Computed values

formula, space group, system, method, calculated band gap [eV], experimental value
Sc2ZrHfO7, Cmc21, -, HSE, 4.70, -
SnGeSeS3, P1, "uniaxially strained by -1.5% along [001], zero transverse strain", r2SCANh, 2.77, -
dicesium oxide, R-3m, -, GGA-PBE, 0.54, band gap = 2.0 eV
SnSiC2, P63mc, -, GGA-PBE, 1.12, -
Sc3In5N8, Cmm2, under biaxial strain of -1.5% in the (010) plane, GGA-PBEsol, 0.89, -
BiSbSeTe2, -, "ultrathin sheet, biaxial in-plane strain ε = +2%", HSEsol, 0.89, -
GaInP2, P3m1, +1% strain applied along the [11-20] axis, GW (G0W0@PBE), 1.28, unstrained GaInP2 (phase not stated): band gap = 1.8 eV
Mg2SiGeN4, Pc, under biaxial strain of -0.75% in the (010) plane, PBEsol+D3(BJ), 3.48, -